amorphous Al2O3 with 7.2 OH per nm², reaction C5H9O2* + H2 → tBuCOOH + H* at a full inhibitor layer of pivalic acid (bound by tBuCOOH + OH* → C5H9O2* + H2O; 3.6 per nm²), 1.11 nm² cell, gas at 10 Pa by transition-state theory on optB88-vdW//r²SCAN+rVV10 (remark: r2SCAN+rVV10 missed its lab check on layers' densities and losses; one patch of a glass that a learned potential made; the slab has a lower form) → E_a for desorption of the gaseous product (Arrhenius, 250 °C) 1.30 eV, base-10 logarithm of the product desorption rate constant in s⁻¹ at 250 °C 6.7
amorphous SiO2 with 4.1 OH per nm², carrying the product of O-H* + Ru(dmpd)2 → O-Ru(dmpd)* + Hdmpd, reaction Ru(dmpd)* + H2 → RuH* + Hdmpd, 1.45 nm² cell, gas at 10 Pa by transition-state theory on ωB97M-V//r²SCAN+rVV10 (remark: not checked against measurements; one patch of a glass that a learned potential made; the precursor's own reaction is doubtful; the slab has a lower form) → E_a for desorption of the gaseous product (Arrhenius, 250 °C) 2.34 eV, base-10 logarithm of the product desorption rate constant in s⁻¹ at 250 °C -1.9
a-HfO2 (6.7 OH/nm²), reaction O-H* + SiMe3(NHSiMe3) → O-SiMe3* + SiMe3(NH2) (SiMe3(NHSiMe3) = hexamethyldisilazane), 1.19 nm² cell, gas at 10 Pa by transition-state theory on r²SCAN+rVV10 (remark: not checked against measurements; one patch of a glass that a learned potential made) → E_a for desorption of the gaseous product (Arrhenius, 250 °C) 0.83 eV, log10 of the pre-exponential of the product desorption step in s⁻¹ at 250 °C 19.0, base-10 logarithm of the product desorption rate constant in s⁻¹ at 250 °C 11.0
bare W(110) surface, reaction C5H13O2Si* + H2 → C5H14O2Si + H* at a full inhibitor layer of trimethoxy(propyl)silane (bound by Si(nPr)(OMe)3 → SiC5H13O2* + CH2O* + ½ H2; 2.0 per nm²), 1.48 nm² cell, gas at 10 Pa by transition-state theory on rev-vdW-DF2//r²SCAN+rVV10 (remark: r2SCAN+rVV10 missed its lab check on layers' densities and losses; the reference surface relaxed to a lower form) → E_a for desorption of the gaseous product (Arrhenius, 250 °C) 1.24 eV, base-10 logarithm of the product desorption rate constant in s⁻¹ at 250 °C 9.6